compound & space group & method & remark & result \\
\hline
Na3Li3TePo2 & Imm2 & DFT-r2SCAN & - & cell volume per atom 29.5 Å³/atom \\
Al$_4$Se$_3$S$_3$ & Cm, monoclinic & rVV10 & - & Hill-averaged shear modulus G$_H$ 21.64 GPa; E$_{VRH}$ 55.28 GPa; frequency of the highest optical mode at Γ in the computed cell 480.9 1/cm; formation energy referenced to the P3m1 phases of Al$_2$Se$_3$ and Al$_2$S$_3$ 12.78 meV per atom; Poisson's ratio (Hill) 0.277 \\
Xe & P63/mmc & rVV10 & - & cell volume per atom 54.3 Å³/atom \\
NaH2SI & Pmma & DFT-PBEsol & without LO-TO splitting & top zone-centre optical mode 2392 1/cm \\
V$_3$Ta$_3$N$_4$ & P4mm, tetragonal & v2-sregTM & - & calculated energy band gap 0.00 eV \\
Hf3ZrSe8 & P-3m1 & DFT-HSE06 & - & calculated energy band gap 1.07 eV \\
ZnHgPb$_2$Te$_4$ & Pmm2, orthorhombic & DFT-r2SCAN & without LO-TO splitting & top zone-centre optical mode 150 1/cm \\
InCo$_2$Mn & Fm$\bar{3}$m, cubic & DFT-PBEsol & - & bulk modulus 181 GPa \\